First-principles data

## rubidium hydroxide (Cmc2_1, orthorhombic)
r2SCAN results
lattice vibrational free energy at 50 K: 123 meV atom⁻¹
lattice vibrational free energy at 100 K: 119 meV atom⁻¹
lattice vibrational free energy at 200 K: 102 meV atom⁻¹
lattice vibrational free energy at 298 K: 77 meV atom⁻¹
lattice vibrational free energy at 600 K: -33 meV atom⁻¹
lattice vibrational free energy at 1000 K: -228 meV atom⁻¹

## ordered Ba0.2Sr0.4Ca0.4F2 (I4/mmm, tetragonal)
r2SCAN results
lattice vibrational free energy at 50 K: 41 meV atom⁻¹
lattice vibrational free energy at 100 K: 39 meV atom⁻¹
lattice vibrational free energy at 200 K: 26 meV atom⁻¹
lattice vibrational free energy at 298 K: 3 meV atom⁻¹
lattice vibrational free energy at 600 K: -109 meV atom⁻¹
lattice vibrational free energy at 1000 K: -317 meV atom⁻¹

## zinc azide (P2_1/c, monoclinic)
r2SCAN+rVV10 results
lattice vibrational free energy at 50 K: 108 meV atom⁻¹
lattice vibrational free energy at 100 K: 105 meV atom⁻¹
lattice vibrational free energy at 200 K: 93 meV atom⁻¹
lattice vibrational free energy at 298 K: 75 meV atom⁻¹
lattice vibrational free energy at 600 K: -14 meV atom⁻¹
lattice vibrational free energy at 1000 K: -181 meV atom⁻¹

## samarium chromate(V) (I4_122, tetragonal)
r2SCAN+U results
lattice vibrational free energy at 50 K: 68 meV atom⁻¹
lattice vibrational free energy at 100 K: 67 meV atom⁻¹
lattice vibrational free energy at 200 K: 56 meV atom⁻¹
lattice vibrational free energy at 298 K: 39 meV atom⁻¹
lattice vibrational free energy at 600 K: -51 meV atom⁻¹
lattice vibrational free energy at 1000 K: -225 meV atom⁻¹

## Al2SbAs (P-4m2)
r2SCAN+rVV10 results
lattice vibrational free energy at 50 K: 40 meV atom⁻¹
lattice vibrational free energy at 100 K: 37 meV atom⁻¹
lattice vibrational free energy at 200 K: 20 meV atom⁻¹
lattice vibrational free energy at 298 K: -6 meV atom⁻¹
lattice vibrational free energy at 600 K: -127 meV atom⁻¹
lattice vibrational free energy at 1000 K: -345 meV atom⁻¹

## lanthanum oxyselenide (P-3m1, trigonal)
r2SCAN results
lattice vibrational free energy at 50 K: 40 meV atom⁻¹
lattice vibrational free energy at 100 K: 37 meV atom⁻¹
lattice vibrational free energy at 200 K: 21 meV atom⁻¹
lattice vibrational free energy at 298 K: -5 meV atom⁻¹
lattice vibrational free energy at 600 K: -125 meV atom⁻¹
lattice vibrational free energy at 1000 K: -342 meV atom⁻¹

## AlInMgSe4 (I-4, tetragonal)
r2SCAN+rVV10 results
lattice vibrational free energy at 50 K: 33 meV atom⁻¹
lattice vibrational free energy at 100 K: 28 meV atom⁻¹
lattice vibrational free energy at 200 K: 7 meV atom⁻¹
lattice vibrational free energy at 298 K: -24 meV atom⁻¹
lattice vibrational free energy at 600 K: -162 meV atom⁻¹
lattice vibrational free energy at 1000 K: -404 meV atom⁻¹

## LuAG (Ia-3d, cubic)
r2SCAN results
lattice vibrational free energy at 50 K: 80 meV atom⁻¹
lattice vibrational free energy at 100 K: 79 meV atom⁻¹
lattice vibrational free energy at 200 K: 73 meV atom⁻¹
lattice vibrational free energy at 298 K: 60 meV atom⁻¹
lattice vibrational free energy at 600 K: -12 meV atom⁻¹
lattice vibrational free energy at 1000 K: -161 meV atom⁻¹

## Cd2HgSe2S (Cmc2_1, orthorhombic)
r2SCAN+rVV10 results
lattice vibrational free energy at 50 K: 22 meV atom⁻¹
lattice vibrational free energy at 100 K: 14 meV atom⁻¹
lattice vibrational free energy at 200 K: -14 meV atom⁻¹
lattice vibrational free energy at 298 K: -54 meV atom⁻¹
lattice vibrational free energy at 600 K: -220 meV atom⁻¹
lattice vibrational free energy at 1000 K: -500 meV atom⁻¹

## SnIrMnTi (F-43m, cubic)
r2SCAN results
lattice vibrational free energy at 50 K: 28 meV atom⁻¹
lattice vibrational free energy at 100 K: 23 meV atom⁻¹
lattice vibrational free energy at 200 K: 2 meV atom⁻¹
lattice vibrational free energy at 298 K: -31 meV atom⁻¹
lattice vibrational free energy at 600 K: -173 meV atom⁻¹
lattice vibrational free energy at 1000 K: -422 meV atom⁻¹

## SnSc3O (P4/mbm, tetragonal)
r2SCAN results
lattice vibrational free energy at 50 K: 40 meV atom⁻¹
lattice vibrational free energy at 100 K: 37 meV atom⁻¹
lattice vibrational free energy at 200 K: 23 meV atom⁻¹
lattice vibrational free energy at 298 K: -2 meV atom⁻¹
lattice vibrational free energy at 600 K: -118 meV atom⁻¹
lattice vibrational free energy at 1000 K: -331 meV atom⁻¹

## FeCu2F6 (P2_1/c, monoclinic)
r2SCAN+U results
lattice vibrational free energy at 50 K: 47 meV atom⁻¹
lattice vibrational free energy at 100 K: 45 meV atom⁻¹
lattice vibrational free energy at 200 K: 32 meV atom⁻¹
lattice vibrational free energy at 298 K: 10 meV atom⁻¹
lattice vibrational free energy at 600 K: -97 meV atom⁻¹
lattice vibrational free energy at 1000 K: -297 meV atom⁻¹

## ZnCa2SbAs (P2_1/m, monoclinic)
r2SCAN+rVV10 results
lattice vibrational free energy at 50 K: 25 meV atom⁻¹
lattice vibrational free energy at 100 K: 20 meV atom⁻¹
lattice vibrational free energy at 200 K: -3 meV atom⁻¹
lattice vibrational free energy at 298 K: -38 meV atom⁻¹
lattice vibrational free energy at 600 K: -187 meV atom⁻¹
lattice vibrational free energy at 1000 K: -444 meV atom⁻¹

## NiCr3S6O24 (R3, rhombohedral)
r2SCAN+U results
lattice vibrational free energy at 50 K: 96 meV atom⁻¹
lattice vibrational free energy at 100 K: 94 meV atom⁻¹
lattice vibrational free energy at 200 K: 87 meV atom⁻¹
lattice vibrational free energy at 298 K: 74 meV atom⁻¹
lattice vibrational free energy at 600 K: 3 meV atom⁻¹
lattice vibrational free energy at 1000 K: -142 meV atom⁻¹

## strontium sulfate (P2_1/c, monoclinic)
r2SCAN results
lattice vibrational free energy at 50 K: 88 meV atom⁻¹
lattice vibrational free energy at 100 K: 86 meV atom⁻¹
lattice vibrational free energy at 200 K: 75 meV atom⁻¹
lattice vibrational free energy at 298 K: 58 meV atom⁻¹
lattice vibrational free energy at 600 K: -26 meV atom⁻¹
lattice vibrational free energy at 1000 K: -190 meV atom⁻¹

## Ga2CaP2 (P6_3/mmc, hexagonal)
r2SCAN results
lattice vibrational free energy at 50 K: 39 meV atom⁻¹
lattice vibrational free energy at 100 K: 36 meV atom⁻¹
lattice vibrational free energy at 200 K: 22 meV atom⁻¹
lattice vibrational free energy at 298 K: -3 meV atom⁻¹
lattice vibrational free energy at 600 K: -120 meV atom⁻¹
lattice vibrational free energy at 1000 K: -335 meV atom⁻¹

## Bi2AgF12 (P-1, triclinic)
r2SCAN+rVV10 results
lattice vibrational free energy at 50 K: 47 meV atom⁻¹
lattice vibrational free energy at 100 K: 43 meV atom⁻¹
lattice vibrational free energy at 200 K: 27 meV atom⁻¹
lattice vibrational free energy at 298 K: 1 meV atom⁻¹
lattice vibrational free energy at 600 K: -117 meV atom⁻¹
lattice vibrational free energy at 1000 K: -330 meV atom⁻¹

## C36 Laves phase Fe2Sc
r2SCAN results
lattice vibrational free energy at 50 K: 38 meV atom⁻¹
lattice vibrational free energy at 100 K: 36 meV atom⁻¹
lattice vibrational free energy at 200 K: 23 meV atom⁻¹
lattice vibrational free energy at 298 K: -1 meV atom⁻¹
lattice vibrational free energy at 600 K: -114 meV atom⁻¹
lattice vibrational free energy at 1000 K: -325 meV atom⁻¹

## CaZnCoF6 (P-31c)
r2SCAN+U results
lattice vibrational free energy at 50 K: 47 meV atom⁻¹
lattice vibrational free energy at 100 K: 45 meV atom⁻¹
lattice vibrational free energy at 200 K: 33 meV atom⁻¹
lattice vibrational free energy at 298 K: 12 meV atom⁻¹
lattice vibrational free energy at 600 K: -93 meV atom⁻¹
lattice vibrational free energy at 1000 K: -290 meV atom⁻¹

## PtGeS3 (C2/m, monoclinic)
r2SCAN+rVV10 results
lattice vibrational free energy at 50 K: 44 meV atom⁻¹
lattice vibrational free energy at 100 K: 41 meV atom⁻¹
lattice vibrational free energy at 200 K: 26 meV atom⁻¹
lattice vibrational free energy at 298 K: 1 meV atom⁻¹
lattice vibrational free energy at 600 K: -114 meV atom⁻¹
lattice vibrational free energy at 1000 K: -326 meV atom⁻¹

## T′-lanthanum cuprate
r2SCAN results
lattice vibrational free energy at 50 K: 50 meV atom⁻¹
lattice vibrational free energy at 100 K: 48 meV atom⁻¹
lattice vibrational free energy at 200 K: 36 meV atom⁻¹
lattice vibrational free energy at 298 K: 16 meV atom⁻¹
lattice vibrational free energy at 600 K: -87 meV atom⁻¹
lattice vibrational free energy at 1000 K: -280 meV atom⁻¹

## BiYSe3 (R3m, rhombohedral)
r2SCAN+rVV10 results
lattice vibrational free energy at 50 K: 22 meV atom⁻¹
lattice vibrational free energy at 100 K: 15 meV atom⁻¹
lattice vibrational free energy at 200 K: -11 meV atom⁻¹
lattice vibrational free energy at 298 K: -48 meV atom⁻¹
lattice vibrational free energy at 600 K: -207 meV atom⁻¹
lattice vibrational free energy at 1000 K: -478 meV atom⁻¹

## barium metaniobate (C2/m, monoclinic)
r2SCAN results
lattice vibrational free energy at 50 K: 65 meV atom⁻¹
lattice vibrational free energy at 100 K: 62 meV atom⁻¹
lattice vibrational free energy at 200 K: 51 meV atom⁻¹
lattice vibrational free energy at 298 K: 32 meV atom⁻¹
lattice vibrational free energy at 600 K: -63 meV atom⁻¹
lattice vibrational free energy at 1000 K: -244 meV atom⁻¹

## gibbsite aluminium hydroxide
r2SCAN+rVV10 results
lattice vibrational free energy at 50 K: 186 meV atom⁻¹
lattice vibrational free energy at 100 K: 186 meV atom⁻¹
lattice vibrational free energy at 200 K: 182 meV atom⁻¹
lattice vibrational free energy at 298 K: 175 meV atom⁻¹
lattice vibrational free energy at 600 K: 129 meV atom⁻¹
lattice vibrational free energy at 1000 K: 25 meV atom⁻¹